Calculated properties

CoSi2 (space group Fm-3m), Ca migration by the vacancy mechanism, on Si's site, paired with a vacancy of Si by r2SCAN meta-GGA => calcium Bader net charge in the minimum-energy state 1.38 e, Ca magnetic moment in the lowest-energy configuration 0 μB, relaxation volume Ω_rel of the lowest-energy state 0.8 Å3, shortest Ca-Si distance in the lowest-energy state 3.04 Å, shortest Ca-Co distance in the lowest-energy state 3.14 Å
single Ca atom on freestanding 1T-HfS₂ monolayer with one S vacancy in the top S layer, adatom site after deposition from below by r²SCAN+rVV10 => QB(Ca) 1.52 e, Hirshfeld magnetic moment of Ca 0.04 μB, net spin magnetization 2 μB, minimum Ca–S separation 2.60 Å
Ta₅N₆ (space group P6₃/mcm), Caᵢ defect by r2SCAN meta-GGA => net Bader charge of calcium 1.34 e, Ca magnetic moment 0 μB, relaxation volume ΔV_rel 10.9 Å3, nearest Ca–N separation 2.25 Å
cubic calcium fluoride, nearest-neighbor V_F–V_F pair, charge 0, atom: Ca with 6 F at 2.34 to 2.35 Å, 2.4 Å from the defect by r2SCAN meta-GGA (remark: leaves out electrons in basins with no nucleus) => Ca Bader charge q (ground state) 1.45 e, change in Ca Bader charge relative to the perfect crystal -0.24 e